* HfTiGeSi3 (space group C2), (100) surface, 8.6 Å film: PBEsol specific surface energy 1.8 J/m^2
* lithium gallate(001) (space group P41212), 6.4 Å film: PBEsol specific surface energy 1.4 J/m^2
* 3C-silver(111), 9.6 Å film: LDA specific surface energy 1.3 J/m^2 [experiment: Ag (Fm-3m): mean surface energy = 1.14 J/m²]
* Pb2SnS3 (space group P21/m), (010) surface, 8.4 Å film: TPSS (remark: doubtful: it includes the strain energy of another functional's geometry) specific surface energy 0.2 J/m^2
* Hf3Ge2 (space group P4/mbm), (100) surface, 3.5 Å film: PET-OMAD-S (machine-learned potential) specific surface energy 2.3 J/m^2
* monoclinic tricobalt tetraselenide(001), 5.3 Å film: MACE-MPA-0 (machine-learned potential) specific surface energy 0.6 J/m^2
* beta-germanium nitride(0001) (space group P63/m), 6.2 Å film: PBEsol specific surface energy 2.1 J/m^2
* SnSi3C4(11-20) (space group P3m1), 4.8 Å film: PET-OMat-S (machine-learned potential) specific surface energy 2.1 J/m^2
* niobium diarsenide(010) (space group C2/m), 3.4 Å film: PBE specific surface energy 1.1 J/m^2
* ZrHfC2(11-20) (space group R-3m), 9.9 Å film: LDA (remark: doubtful: it includes the strain energy of another functional's geometry) specific surface energy 3.9 J/m^2
* lithium oxide(110) (space group Fm-3m), 8.2 Å film: PBEsol (remark: doubtful: it includes the strain energy of another functional's geometry) specific surface energy 1.0 J/m^2
* Mg2Sb3 (space group P-3m1), (11-20) surface, 4.8 Å film: PBE+D3(BJ) (remark: doubtful: it includes the strain energy of another functional's geometry) specific surface energy 0.7 J/m^2
* LiBGeO4 (space group I-4), (100) surface, 11.3 Å film: PBE (remark: doubtful: it includes the strain energy of another functional's geometry) specific surface energy 1.5 J/m^2
* D019 YAl3 (space group P63/mmc), (0001) surface, 4.6 Å film: PBE (remark: doubtful: it includes the strain energy of another functional's geometry) specific surface energy 1.2 J/m^2
* β-copper(I) iodide(10-10) (space group P63mc), 10.9 Å film: PBEsol specific surface energy 0.2 J/m^2
* α-gallium nitride(10-10), 8.4 Å film: SevenNet-0 (machine-learned potential) specific surface energy 1.5 J/m^2
* Ru3Mn2(001) (space group Immm), 6.6 Å film: PBE (remark: not the ground state) specific surface energy 2.7 J/m^2
* magnesium tantalate(001) (space group P42/mnm), 18.4 Å film: MACE-MPA-0 (machine-learned potential) specific surface energy 1.8 J/m^2
* B2 AuLu(110) (space group Pm-3m), 9.8 Å film: r2SCAN specific surface energy 1.2 J/m^2
* NiAs-type PtSb (space group P63/mmc), (10-10) surface, 3.7 Å film: PBE specific surface energy 0.6 J/m^2
* MoWNb(001) (space group Cmcm), 6.8 Å film: PET-OMat-S (machine-learned potential) specific surface energy 2.8 J/m^2
* brookite titanium dioxide(010), 9.2 Å film: PBEsol specific surface energy 1.0 J/m^2 [experiment: TiO2 (brookite, Pbca): mean surface energy = 1 J/m² (calorimetry)]
* aluminum niobate(010) (space group Pnc2), 9.2 Å film: PBEsol specific surface energy 1.9 J/m^2
* AlGaO3(11-20) (space group R3c), 9.8 Å film: r2SCAN (remark: doubtful: it includes the strain energy of another functional's geometry) specific surface energy 2.0 J/m^2
* TiSi (space group Cmmm), (010) surface, 6.2 Å film: LDA (remark: doubtful: it includes the strain energy of another functional's geometry) specific surface energy 1.5 J/m^2
* 1T''-niobium ditelluride(010), 3.6 Å film: MACE-MPA-0 (machine-learned potential) (remark: doubtful) specific surface energy 0.4 J/m^2
* hexagonal close-packed ruthenium(0001), 4.3 Å film: PBE specific surface energy 2.6 J/m^2
* Ta2O5 (space group Cmmm), (110) surface, 3.7 Å film: PBE (remark: doubtful: it includes the strain energy of another functional's geometry) specific surface energy 0.5 J/m^2
* B1 hafnium carbide(001), 11.6 Å film: PBEsol (remark: doubtful: it includes the strain energy of another functional's geometry) specific surface energy 2.0 J/m^2 [experiment: HfC (phase not stated): mean surface energy = 1.825 J/m² (1773 K, multiphase equilibrium)]
* Si2GeN4(010) (space group P21/m), 4.4 Å film: PET-OMat-S (machine-learned potential) specific surface energy 2.5 J/m^2
* L10 NiFe (space group P4/mmm), (110) surface, 10.5 Å film: WC (remark: doubtful: it includes the strain energy of another functional's geometry) specific surface energy 2.8 J/m^2
* monoclinic sodium hydroxide(010), 6.7 Å film: SevenNet-l3i5 (machine-learned potential) (remark: doubtful) specific surface energy 0.4 J/m^2